Relaxed structures from a DFT study of Lu on Mo's site in free-standing monolayer 2H-MoS2

They can include metastable forms and reference structures, such as a clean host or a free molecule. Learned potentials proposed many of the starting structures, and made any amorphous part.

A slab (LuMo35S72, charge +2, net moment 1 μB), relaxed in r2SCAN+rVV10:
108
Lattice="19.0338 0 0 -9.5169 16.4837 0 0 0 19" pbc="T T F"
S 6.358 1.838 7.942
S 9.517 1.839 7.94
S 12.685 1.842 7.944
S -0.005 2.033 7.921
S 4.772 4.586 7.941
S 7.938 4.582 7.941
S 11.101 4.58 7.944
S 14.265 4.583 7.942
S -1.605 4.674 7.933
S 1.611 4.662 7.937
S -3.179 7.347 7.941
S 3.182 7.348 7.938
S 6.351 7.322 7.939
S 9.517 7.323 7.943
S 12.687 7.324 7.939
S 0.001 7.363 7.937
S -4.743 10.057 7.941
S -1.578 10.077 7.938
S 1.581 10.075 7.938
S 4.744 10.055 7.939
S 7.938 10.064 7.943
S 11.101 10.062 7.943
S -6.27 12.755 7.934
S -3.139 12.803 7.938
S 0 12.815 7.939
S 3.141 12.803 7.939
S 6.271 12.751 7.931
S -7.757 15.46 7.921
S -4.672 15.547 7.938
S 4.662 15.539 7.932
S 7.75 15.463 7.927
S -1.561 15.565 7.939
S 1.563 15.564 7.94
S 3.175 1.83 7.96
S 15.878 1.816 7.968
S 9.514 12.844 7.969
Lu 0.009 0.003 9.497
Mo 6.388 0.002 9.502
Mo 9.518 0.006 9.502
Mo 12.649 0.005 9.502
Mo 11.098 2.748 9.502
Mo 14.28 2.75 9.502
Mo 4.77 2.754 9.5
Mo 7.938 2.753 9.501
Mo -1.59 2.886 9.501
Mo 1.607 2.861 9.5
Mo 0.002 5.549 9.501
Mo 3.196 5.53 9.5
Mo 6.353 5.498 9.501
Mo 9.519 5.496 9.501
Mo 12.685 5.5 9.502
Mo 15.839 5.524 9.502
Mo 4.765 8.24 9.501
Mo 7.929 8.237 9.501
Mo 11.106 8.235 9.502
Mo 14.272 8.239 9.502
Mo -1.587 8.26 9.502
Mo 1.59 8.257 9.502
Mo -3.156 10.978 9.503
Mo 0.002 10.99 9.503
Mo 3.159 10.978 9.502
Mo 6.33 10.952 9.502
Mo 9.521 10.992 9.502
Mo 12.704 10.954 9.502
Mo -7.81 13.661 9.501
Mo -4.71 13.711 9.502
Mo -1.571 13.732 9.503
Mo 1.57 13.73 9.503
Mo 4.714 13.711 9.502
Mo 7.809 13.654 9.501
Mo -6.234 16.444 9.501
Mo 6.214 16.421 9.501
S 3.174 1.831 11.04
S 15.879 1.816 11.034
S 9.514 12.845 11.034
S 6.357 1.839 11.06
S 9.517 1.839 11.064
S 12.685 1.842 11.06
S -0.004 2.031 11.077
S 4.771 4.586 11.06
S 7.938 4.582 11.061
S 11.1 4.58 11.06
S 14.265 4.583 11.062
S -1.604 4.673 11.069
S 1.612 4.661 11.064
S -3.179 7.346 11.064
S 3.182 7.347 11.064
S 6.351 7.322 11.063
S 9.517 7.323 11.059
S 12.686 7.324 11.065
S 0.002 7.362 11.066
S -4.744 10.056 11.064
S -1.578 10.077 11.067
S 1.582 10.075 11.066
S 4.744 10.055 11.064
S 7.938 10.063 11.06
S 11.101 10.062 11.061
S -6.271 12.756 11.071
S -3.14 12.803 11.067
S 0 12.815 11.067
S 3.142 12.802 11.066
S 6.271 12.751 11.072
S -7.759 15.462 11.079
S -4.673 15.548 11.065
S 4.663 15.539 11.072
S 7.753 15.464 11.073
S -1.562 15.565 11.066
S 1.563 15.564 11.065

A slab (LuMo35S72, net moment 1 μB), relaxed in r2SCAN+rVV10:
108
Lattice="19.0338 0 0 -9.5169 16.4837 0 0 0 19" pbc="T T F"
S 6.353 1.835 7.946
S 9.519 1.834 7.942
S 12.683 1.834 7.942
S 0.006 2.019 7.918
S 4.767 4.581 7.945
S 7.935 4.578 7.944
S 11.102 4.579 7.942
S 14.27 4.583 7.944
S -1.603 4.654 7.942
S 1.607 4.659 7.938
S -3.174 7.344 7.939
S 3.18 7.344 7.941
S 6.349 7.322 7.944
S 9.519 7.321 7.943
S 12.688 7.322 7.942
S 0.003 7.357 7.938
S -4.739 10.054 7.938
S -1.576 10.073 7.938
S 1.584 10.073 7.938
S 4.746 10.055 7.939
S 7.933 10.063 7.943
S 11.104 10.063 7.944
S -6.275 12.759 7.934
S -3.138 12.8 7.937
S 0.004 12.811 7.937
S 3.146 12.801 7.935
S 6.286 12.762 7.935
S -7.75 15.465 7.913
S -4.67 15.538 7.934
S 4.685 15.545 7.94
S 7.772 15.471 7.916
S -1.56 15.56 7.938
S 1.569 15.56 7.937
S 3.166 1.818 7.97
S 15.868 1.829 7.961
S 9.526 12.832 7.967
Mo 4.764 2.749 9.502
Mo 7.938 2.747 9.5
Mo 11.101 2.749 9.499
Mo 14.271 2.749 9.499
Mo -1.601 2.846 9.501
Mo 1.592 2.861 9.503
Mo -3.189 5.529 9.5
Mo 0.004 5.546 9.502
Mo 3.193 5.527 9.503
Mo 6.351 5.494 9.501
Mo 9.519 5.493 9.5
Mo 12.686 5.495 9.499
Mo -4.756 8.239 9.499
Mo 4.761 8.24 9.501
Mo 7.934 8.236 9.5
Mo 11.106 8.235 9.499
Mo -1.584 8.255 9.5
Mo 1.59 8.256 9.501
Mo -6.318 10.954 9.499
Mo -3.155 10.976 9.499
Mo 0.004 10.987 9.499
Mo 3.162 10.978 9.499
Mo 6.326 10.954 9.499
Mo 9.517 10.982 9.5
Mo -7.826 13.657 9.5
Mo -4.707 13.707 9.5
Mo -1.566 13.727 9.499
Mo 1.576 13.727 9.498
Mo 4.715 13.707 9.498
Mo 7.836 13.675 9.499
Mo -6.223 16.43 9.501
Mo 6.252 16.446 9.499
Lu -9.502 16.476 9.499
Mo -3.128 16.478 9.5
Mo 0.004 16.482 9.498
Mo 3.134 16.48 9.498
S 3.166 1.817 11.035
S 15.866 1.828 11.039
S 9.525 12.832 11.033
S 6.354 1.834 11.056
S 9.52 1.833 11.056
S 12.682 1.834 11.055
S 0.004 2.016 11.084
S 4.768 4.581 11.059
S 7.936 4.578 11.057
S 11.102 4.579 11.056
S 14.269 4.582 11.056
S -1.604 4.653 11.06
S 1.606 4.659 11.067
S -3.175 7.345 11.062
S 3.18 7.346 11.062
S 6.35 7.323 11.058
S 9.52 7.321 11.056
S 12.688 7.322 11.057
S 0.002 7.358 11.064
S -4.739 10.055 11.06
S -1.577 10.074 11.061
S 1.584 10.075 11.062
S 4.746 10.057 11.06
S 7.933 10.063 11.056
S 11.105 10.063 11.054
S -6.275 12.758 11.066
S -3.137 12.8 11.061
S 0.005 12.812 11.06
S 3.146 12.802 11.061
S 6.285 12.762 11.062
S -7.752 15.464 11.087
S -4.669 15.538 11.067
S 4.685 15.545 11.057
S 7.773 15.471 11.082
S -1.559 15.559 11.06
S 1.569 15.56 11.06

A slab (LuMo35S72, net moment 3 μB), relaxed in r2SCAN+rVV10:
108
Lattice="19.0338 0 0 -9.5169 16.4837 0 0 0 19" pbc="T T F"
S 6.352 1.836 7.945
S 9.518 1.835 7.943
S 12.684 1.836 7.944
S 0.002 2.015 7.903
S 4.767 4.583 7.945
S 7.935 4.581 7.945
S 11.102 4.581 7.944
S 14.27 4.583 7.944
S -1.6 4.656 7.934
S 1.604 4.655 7.935
S -3.176 7.346 7.94
S 3.179 7.345 7.941
S 6.349 7.325 7.944
S 9.518 7.324 7.944
S 12.688 7.325 7.943
S 0.002 7.357 7.939
S -4.743 10.06 7.94
S -1.579 10.077 7.939
S 1.583 10.076 7.939
S 4.746 10.06 7.94
S 7.933 10.066 7.944
S 11.104 10.066 7.944
S -6.285 12.769 7.934
S -3.144 12.805 7.939
S 0.001 12.815 7.938
S 3.147 12.805 7.938
S 6.288 12.769 7.933
S -7.77 15.477 7.904
S -4.683 15.544 7.934
S 4.686 15.544 7.933
S 7.774 15.477 7.903
S -1.566 15.563 7.94
S 1.569 15.563 7.939
S 3.164 1.827 7.967
S 15.873 1.826 7.967
S 9.519 12.832 7.967
Lu 0.002 0 9.499
Mo 9.518 0.001 9.5
Mo 7.936 2.749 9.501
Mo 11.101 2.749 9.5
Mo 4.766 2.751 9.502
Mo 14.271 2.751 9.5
Mo -1.596 2.863 9.5
Mo 1.599 2.863 9.501
Mo -3.186 5.527 9.5
Mo 0.002 5.543 9.501
Mo 3.189 5.527 9.501
Mo 6.35 5.497 9.501
Mo 9.519 5.495 9.5
Mo 12.687 5.497 9.5
Mo -4.757 8.242 9.5
Mo 4.76 8.242 9.501
Mo 7.932 8.238 9.501
Mo 11.105 8.238 9.5
Mo -1.586 8.257 9.5
Mo 1.589 8.257 9.501
Mo -6.323 10.961 9.5
Mo -3.158 10.981 9.5
Mo 0.002 10.99 9.5
Mo 3.161 10.981 9.5
Mo 6.326 10.96 9.5
Mo 9.518 10.983 9.501
Mo -7.835 13.669 9.501
Mo -4.716 13.713 9.501
Mo -1.571 13.73 9.5
Mo 1.574 13.73 9.499
Mo 4.719 13.713 9.499
Mo 7.838 13.669 9.5
Mo -6.237 16.436 9.501
Mo 6.241 16.436 9.5
Mo -3.136 16.481 9.501
Mo 3.139 16.481 9.499
S 3.165 1.827 11.035
S 15.873 1.826 11.033
S 9.518 12.832 11.035
S 6.353 1.836 11.057
S 9.519 1.835 11.057
S 12.684 1.836 11.056
S 0.002 2.013 11.097
S 4.767 4.583 11.058
S 7.935 4.58 11.057
S 11.102 4.58 11.056
S 14.27 4.583 11.057
S -1.601 4.655 11.068
S 1.604 4.655 11.068
S -3.176 7.346 11.06
S 3.179 7.346 11.061
S 6.349 7.325 11.058
S 9.519 7.323 11.057
S 12.688 7.325 11.057
S 0.001 7.358 11.062
S -4.742 10.06 11.06
S -1.579 10.077 11.061
S 1.582 10.077 11.061
S 4.746 10.06 11.06
S 7.932 10.066 11.057
S 11.105 10.066 11.057
S -6.285 12.769 11.067
S -3.143 12.805 11.061
S 0.002 12.815 11.061
S 3.147 12.806 11.061
S 6.288 12.769 11.067
S -7.771 15.477 11.097
S -4.683 15.544 11.068
S 4.686 15.544 11.066
S 7.775 15.477 11.097
S -1.565 15.563 11.06
S 1.569 15.563 11.059

A slab (LuMo35S72, charge +1, net moment 2 μB), relaxed in r2SCAN+rVV10:
108
Lattice="19.0338 0 0 -9.5169 16.4837 0 0 0 19" pbc="T T F"
S 6.355 1.839 7.943
S 9.519 1.837 7.941
S 12.683 1.839 7.943
S 0.002 2.034 7.923
S 4.771 4.583 7.943
S 7.936 4.581 7.943
S 11.101 4.581 7.943
S 14.267 4.583 7.943
S -1.606 4.669 7.935
S 1.61 4.669 7.935
S -3.178 7.348 7.939
S 3.182 7.348 7.939
S 6.351 7.324 7.941
S 9.519 7.322 7.943
S 12.687 7.324 7.941
S 0.002 7.363 7.937
S -4.742 10.057 7.939
S -1.579 10.077 7.938
S 1.583 10.077 7.938
S 4.745 10.057 7.939
S 7.935 10.063 7.943
S 11.103 10.063 7.943
S -6.276 12.758 7.935
S -3.139 12.803 7.937
S 0.002 12.815 7.938
S 3.143 12.803 7.937
S 6.28 12.758 7.935
S -7.753 15.467 7.923
S -4.668 15.542 7.935
S 4.672 15.542 7.935
S 7.757 15.467 7.923
S -1.562 15.564 7.939
S 1.566 15.564 7.939
S 3.163 1.825 7.966
S 15.875 1.825 7.966
S 9.519 12.834 7.966
Lu 0.003 0 9.5
Mo 6.387 0.002 9.5
Mo 9.519 0.004 9.5
Mo 12.65 0.002 9.5
Mo 4.764 2.75 9.5
Mo 14.274 2.75 9.5
Mo 7.938 2.751 9.5
Mo 11.1 2.751 9.5
Mo -1.595 2.875 9.5
Mo 1.599 2.874 9.5
Mo -3.192 5.53 9.5
Mo 0.002 5.55 9.5
Mo 3.196 5.53 9.5
Mo 6.352 5.498 9.5
Mo 9.519 5.495 9.5
Mo 12.686 5.498 9.5
Mo 4.764 8.241 9.5
Mo 7.933 8.236 9.5
Mo 11.105 8.236 9.5
Mo 14.274 8.241 9.5
Mo -1.586 8.259 9.5
Mo 1.59 8.259 9.5
Mo -6.323 10.954 9.5
Mo -3.157 10.98 9.5
Mo 0.002 10.99 9.5
Mo 3.161 10.98 9.5
Mo 6.327 10.954 9.5
Mo 9.519 10.985 9.5
Mo -7.825 13.664 9.5
Mo -4.709 13.71 9.5
Mo -1.569 13.731 9.5
Mo 1.573 13.73 9.5
Mo 4.713 13.71 9.5
Mo 7.829 13.664 9.5
Mo -6.227 16.431 9.5
Mo 6.231 16.43 9.5
S 3.163 1.825 11.035
S 15.875 1.825 11.034
S 9.519 12.834 11.035
S 6.355 1.839 11.058
S 9.519 1.837 11.06
S 12.683 1.839 11.058
S 0.002 2.034 11.077
S 4.771 4.583 11.058
S 7.936 4.581 11.058
S 11.101 4.581 11.058
S 14.267 4.583 11.058
S -1.606 4.669 11.065
S 1.61 4.668 11.065
S -3.178 7.348 11.062
S 3.182 7.348 11.062
S 6.351 7.324 11.06
S 9.519 7.322 11.058
S 12.687 7.324 11.06
S 0.002 7.363 11.064
S -4.742 10.057 11.062
S -1.579 10.077 11.063
S 1.583 10.077 11.063
S 4.746 10.057 11.062
S 7.935 10.063 11.058
S 11.103 10.063 11.058
S -6.276 12.758 11.065
S -3.139 12.803 11.064
S 0.002 12.815 11.063
S 3.143 12.803 11.064
S 6.28 12.758 11.065
S -7.753 15.467 11.077
S -4.668 15.543 11.065
S 4.672 15.542 11.065
S 7.758 15.468 11.077
S -1.562 15.564 11.062
S 1.566 15.564 11.062

A slab (LuMo35S72, charge +1), relaxed in r2SCAN+rVV10:
108
Lattice="19.0338 0 0 -9.5169 16.4837 0 0 0 19" pbc="T T F"
S 6.345 1.837 7.936
S 9.518 1.835 7.934
S 12.677 1.834 7.938
S 0.009 2.038 7.926
S 4.764 4.575 7.935
S 7.931 4.577 7.935
S 11.098 4.581 7.935
S 14.264 4.581 7.941
S -1.612 4.658 7.939
S 1.602 4.684 7.921
S -3.18 7.348 7.929
S 3.18 7.349 7.93
S 6.348 7.324 7.932
S 9.517 7.32 7.934
S 12.683 7.321 7.934
S -0.001 7.363 7.929
S -4.742 10.054 7.929
S -1.581 10.076 7.928
S 1.584 10.081 7.928
S 4.748 10.061 7.931
S 7.927 10.061 7.935
S 11.1 10.063 7.94
S -6.286 12.757 7.936
S -3.139 12.8 7.929
S 0.006 12.815 7.929
S 3.149 12.807 7.929
S 6.296 12.77 7.945
S -7.744 15.471 7.924
S -4.657 15.527 7.921
S 7.78 15.481 7.93
S -1.561 15.562 7.932
S 1.57 15.564 7.933
S 4.691 15.552 7.947
S 3.135 1.807 7.975
S 15.863 1.843 7.958
S 9.53 12.819 7.957
Lu 0.017 0.006 9.507
Mo 6.383 -0.001 9.493
Mo 9.519 0.002 9.493
Mo 12.649 0.003 9.499
Mo 4.75 2.742 9.494
Mo 7.933 2.746 9.492
Mo 14.263 2.745 9.5
Mo 11.097 2.752 9.495
Mo -1.622 2.851 9.502
Mo 1.577 2.91 9.498
Mo -3.195 5.536 9.496
Mo 3.192 5.527 9.492
Mo 6.345 5.496 9.49
Mo 9.514 5.493 9.491
Mo 12.681 5.497 9.494
Mo 0.001 5.553 9.495
Mo 4.761 8.242 9.491
Mo 7.932 8.234 9.492
Mo 11.102 8.233 9.493
Mo 14.272 8.24 9.493
Mo -1.589 8.258 9.491
Mo 1.588 8.263 9.49
Mo -6.319 10.949 9.495
Mo -3.159 10.977 9.491
Mo 0.001 10.989 9.49
Mo 3.163 10.983 9.493
Mo 6.329 10.952 9.496
Mo 9.509 10.98 9.497
Mo -7.853 13.651 9.5
Mo -4.707 13.707 9.495
Mo -1.566 13.727 9.492
Mo 1.577 13.73 9.494
Mo 4.713 13.709 9.499
Mo 7.864 13.689 9.502
Mo -6.204 16.393 9.499
Mo 6.271 16.452 9.504
S 3.139 1.809 11.019
S 6.346 1.838 11.05
S 15.862 1.846 11.046
S 4.766 4.577 11.049
S 7.93 4.578 11.048
S 11.101 10.06 11.049
S 9.532 12.815 11.043
S 9.515 1.835 11.052
S 12.672 1.835 11.058
S 0.012 2.044 11.078
S 11.096 4.582 11.052
S 14.263 4.585 11.052
S -1.611 4.664 11.056
S 1.605 4.689 11.068
S 3.18 7.35 11.051
S 6.347 7.323 11.05
S 9.517 7.319 11.05
S 12.682 7.322 11.053
S -3.18 7.351 11.057
S 0 7.367 11.055
S -4.74 10.053 11.057
S -1.58 10.076 11.053
S 1.583 10.08 11.054
S 4.745 10.058 11.055
S 7.927 10.056 11.055
S -6.282 12.754 11.057
S -3.137 12.798 11.055
S 0.005 12.813 11.055
S 3.145 12.803 11.061
S 6.294 12.765 11.054
S -7.737 15.469 11.079
S -4.652 15.527 11.07
S 7.777 15.478 11.079
S -1.561 15.561 11.053
S 1.566 15.562 11.058
S 4.686 15.551 11.054

A slab (LuMo35S72, charge +1, net moment 2 μB), relaxed in HSE06:
108
Lattice="18.902 0 0 -9.451 16.3696 0 0 0 19" pbc="T T F"
S 9.451 1.824 7.949
S -0.002 2.045 7.929
S -1.598 4.647 7.94
S 1.599 4.643 7.94
S -3.158 7.298 7.947
S 0.001 7.314 7.945
S 3.159 7.298 7.946
S 6.306 7.272 7.95
S 12.597 7.272 7.949
S -4.709 9.985 7.947
S -1.569 10.007 7.946
S 1.57 10.006 7.946
S 4.71 9.985 7.946
S -6.228 12.664 7.941
S -3.116 12.712 7.946
S 0 12.725 7.946
S 3.117 12.711 7.945
S 6.23 12.663 7.94
S -7.678 15.346 7.923
S 7.679 15.349 7.929
S -4.63 15.431 7.941
S 4.628 15.43 7.94
S -1.551 15.455 7.947
S 1.551 15.456 7.947
S 3.142 1.811 7.976
S 6.311 1.826 7.951
S 12.593 1.827 7.951
S 15.766 1.811 7.978
S 7.88 4.549 7.951
S 11.022 4.549 7.951
S 4.737 4.552 7.951
S 14.166 4.55 7.951
S 9.451 7.27 7.951
S 7.878 9.991 7.951
S 11.025 9.991 7.951
S 9.454 12.744 7.976
Mo 6.344 -0.001 9.501
Mo 9.451 0.004 9.501
Mo 12.559 0 9.5
Mo 4.734 2.733 9.5
Mo 7.882 2.732 9.501
Mo 11.022 2.731 9.501
Mo 14.171 2.732 9.5
Mo -1.585 2.873 9.5
Mo 1.59 2.866 9.5
Mo -3.172 5.493 9.5
Mo 0.001 5.516 9.5
Mo 3.172 5.494 9.5
Mo 6.307 5.459 9.5
Mo 9.451 5.456 9.501
Mo 12.596 5.459 9.501
Mo -1.577 8.202 9.501
Mo 1.578 8.202 9.5
Mo 4.729 8.183 9.5
Mo 7.877 8.178 9.501
Mo 11.026 8.178 9.501
Mo 14.173 8.183 9.501
Mo -6.278 10.876 9.501
Mo -3.136 10.902 9.501
Mo 0 10.913 9.501
Mo 3.137 10.902 9.5
Mo 6.279 10.876 9.5
Mo 9.451 10.904 9.5
Mo -7.761 13.558 9.5
Mo -4.674 13.612 9.501
Mo -1.558 13.634 9.501
Mo 1.559 13.634 9.501
Mo 4.674 13.611 9.5
Mo 7.763 13.56 9.5
Mo -6.171 16.313 9.5
Mo 6.171 16.305 9.5
Lu -9.442 16.365 9.499
S 3.141 1.811 11.024
S 6.311 1.826 11.05
S 15.767 1.81 11.022
S 11.025 9.991 11.05
S 9.454 12.744 11.024
S 9.452 1.824 11.052
S 12.593 1.826 11.05
S -0.002 2.044 11.071
S 7.88 4.549 11.05
S 11.022 4.549 11.05
S -1.597 4.646 11.061
S 1.599 4.642 11.06
S 4.737 4.551 11.05
S 14.166 4.55 11.05
S -3.158 7.298 11.054
S 0.001 7.314 11.056
S 3.159 7.298 11.054
S 6.306 7.272 11.051
S 9.451 7.27 11.05
S 12.597 7.272 11.052
S -4.709 9.985 11.055
S -1.569 10.006 11.056
S 1.57 10.006 11.055
S 4.71 9.985 11.054
S 7.878 9.992 11.05
S -6.228 12.664 11.06
S -3.116 12.712 11.056
S 0.001 12.725 11.056
S 3.117 12.712 11.056
S 6.23 12.664 11.06
S -7.679 15.346 11.077
S 7.68 15.349 11.07
S -4.63 15.431 11.06
S 4.628 15.43 11.06
S -1.551 15.456 11.055
S 1.551 15.456 11.054

A slab (LuMo35S72, charge +1), relaxed in HSE06:
108
Lattice="18.902 0 0 -9.451 16.3696 0 0 0 19" pbc="T T F"
S 6.302 1.826 7.949
S 9.451 1.823 7.948
S 12.585 1.823 7.948
S 0.01 2.054 7.927
S 4.733 4.544 7.948
S 7.877 4.546 7.949
S 11.02 4.549 7.948
S -1.605 4.633 7.946
S 1.593 4.664 7.927
S -3.16 7.298 7.939
S -0.002 7.316 7.939
S 3.16 7.3 7.943
S 6.304 7.272 7.946
S 9.45 7.267 7.947
S 12.594 7.27 7.946
S -4.71 9.983 7.939
S -1.569 10.007 7.938
S 1.573 10.011 7.938
S 4.713 9.99 7.942
S 7.871 9.987 7.946
S -6.239 12.664 7.945
S -3.115 12.709 7.94
S 0.006 12.726 7.939
S 3.126 12.718 7.939
S -7.665 15.351 7.927
S -4.614 15.416 7.928
S 7.704 15.361 7.933
S -1.548 15.455 7.945
S 1.558 15.456 7.944
S 3.11 1.793 7.99
S 15.749 1.834 7.965
S 14.162 4.551 7.953
S 11.022 9.988 7.952
S 6.249 12.675 7.952
S 9.464 12.723 7.964
S 4.65 15.445 7.954
Lu 0.018 0.009 9.5
Mo 9.454 0.001 9.498
Mo 12.558 0.004 9.501
Mo 4.721 2.726 9.498
Mo 7.877 2.727 9.498
Mo 11.019 2.733 9.5
Mo 14.16 2.726 9.501
Mo -1.62 2.842 9.5
Mo 1.566 2.911 9.499
Mo -3.173 5.5 9.498
Mo 0 5.519 9.496
Mo 3.169 5.491 9.496
Mo 6.301 5.457 9.497
Mo 9.448 5.454 9.498
Mo 12.591 5.459 9.499
Mo -1.579 8.203 9.493
Mo 1.577 8.206 9.493
Mo 4.728 8.186 9.495
Mo 7.877 8.175 9.498
Mo 11.024 8.174 9.498
Mo 14.173 8.183 9.496
Mo -6.274 10.872 9.497
Mo -3.136 10.899 9.494
Mo 0.002 10.913 9.493
Mo 3.14 10.908 9.495
Mo 6.283 10.873 9.498
Mo 9.441 10.9 9.499
Mo -7.798 13.544 9.5
Mo -4.671 13.61 9.497
Mo -1.555 13.631 9.495
Mo 1.566 13.634 9.496
Mo 4.678 13.614 9.5
Mo 7.804 13.59 9.501
Mo -6.145 16.271 9.5
Mo 6.221 16.335 9.501
Mo -3.111 16.367 9.498
S 3.111 1.795 11.009
S 6.302 1.826 11.047
S 9.449 1.822 11.049
S 15.75 1.835 11.037
S 4.732 4.546 11.046
S 7.876 4.547 11.047
S 11.019 4.55 11.05
S 14.162 4.554 11.046
S -0.002 7.319 11.049
S 3.158 7.301 11.047
S 6.303 7.272 11.047
S 9.45 7.268 11.049
S 12.595 7.272 11.049
S -1.568 10.007 11.047
S 1.571 10.01 11.048
S 11.024 9.988 11.044
S -3.114 12.707 11.05
S 0.005 12.724 11.049
S 6.248 12.673 11.047
S 9.465 12.721 11.036
S 4.649 15.443 11.048
S -1.548 15.453 11.049
S 12.583 1.823 11.053
S 0.012 2.055 11.073
S -1.603 4.636 11.05
S 1.593 4.667 11.067
S -3.158 7.301 11.051
S -4.707 9.983 11.051
S 4.711 9.989 11.05
S 7.87 9.985 11.051
S -6.237 12.662 11.051
S 3.123 12.715 11.055
S -7.665 15.352 11.073
S -4.612 15.415 11.068
S 7.705 15.36 11.069
S 1.556 15.453 11.053

A slab (LuMo35S72, charge +1), relaxed in HSE06:
108
Lattice="18.902 0 0 -9.451 16.3696 0 0 0 19" pbc="T T F"
S 6.314 1.824 7.95
S 9.453 1.823 7.949
S -0.009 2.044 7.929
S 7.882 4.549 7.949
S 1.601 4.635 7.941
S -1.594 4.656 7.935
S -3.158 7.299 7.948
S 0.003 7.315 7.945
S 3.159 7.298 7.945
S 6.307 7.272 7.949
S 9.452 7.269 7.95
S 12.599 7.272 7.949
S -4.71 9.987 7.946
S -1.569 10.008 7.945
S 1.57 10.006 7.946
S 4.711 9.985 7.945
S -6.237 12.671 7.945
S -3.12 12.714 7.945
S -0.001 12.725 7.945
S 3.118 12.71 7.945
S 6.237 12.666 7.941
S -7.692 15.354 7.912
S -4.641 15.436 7.944
S 4.622 15.422 7.935
S 7.676 15.356 7.929
S -1.553 15.455 7.946
S 1.551 15.455 7.948
S 3.151 1.817 7.971
S 12.598 1.826 7.95
S 15.781 1.802 7.985
S 11.025 4.548 7.951
S 14.168 4.547 7.95
S 4.739 4.553 7.951
S 7.877 9.989 7.951
S 11.029 9.989 7.95
S 9.453 12.732 7.972
Mo 6.343 -0.001 9.5
Mo 9.45 0.003 9.5
Mo 12.562 0 9.501
Mo 4.738 2.733 9.5
Mo 7.884 2.732 9.5
Mo 11.024 2.729 9.5
Mo 14.176 2.728 9.501
Mo -1.572 2.894 9.5
Mo 1.604 2.854 9.5
Mo -3.17 5.49 9.5
Mo 0.001 5.515 9.5
Mo 3.172 5.495 9.5
Mo 6.309 5.459 9.5
Mo 9.453 5.456 9.5
Mo 12.6 5.458 9.5
Mo -1.575 8.203 9.5
Mo 1.58 8.201 9.5
Mo 4.729 8.183 9.5
Mo 7.878 8.176 9.5
Mo 11.027 8.176 9.5
Mo 14.173 8.184 9.5
Mo -6.279 10.877 9.5
Mo -3.137 10.904 9.5
Mo 0 10.913 9.5
Mo 3.138 10.901 9.5
Mo 6.278 10.875 9.5
Mo 9.454 10.9 9.5
Mo -7.781 13.565 9.5
Mo -4.678 13.614 9.5
Mo -1.56 13.634 9.5
Mo 1.559 13.632 9.5
Mo 4.675 13.611 9.5
Mo 7.781 13.554 9.5
Mo -6.188 16.326 9.5
Mo 6.159 16.284 9.5
Lu -9.435 16.36 9.5
S 3.151 1.817 11.028
S 6.314 1.824 11.05
S 15.781 1.802 11.015
S 7.882 4.549 11.05
S 11.024 4.548 11.049
S 4.739 4.553 11.049
S 7.877 9.989 11.049
S 11.028 9.989 11.05
S 9.453 12.732 11.029
S 9.452 1.823 11.051
S 12.597 1.826 11.05
S -0.009 2.043 11.072
S 14.168 4.547 11.05
S 1.601 4.635 11.059
S -1.594 4.656 11.066
S -3.158 7.299 11.053
S 0.003 7.315 11.055
S 3.16 7.298 11.055
S 6.307 7.272 11.05
S 9.452 7.269 11.05
S 12.598 7.272 11.051
S -4.71 9.988 11.054
S -1.569 10.008 11.055
S 1.571 10.006 11.055
S 4.711 9.984 11.055
S -6.237 12.671 11.056
S -3.12 12.715 11.056
S -0.001 12.725 11.055
S 3.118 12.709 11.056
S 6.237 12.665 11.059
S -7.692 15.354 11.088
S -4.641 15.436 11.056
S 4.622 15.422 11.066
S 7.677 15.356 11.072
S -1.554 15.455 11.054
S 1.551 15.455 11.053
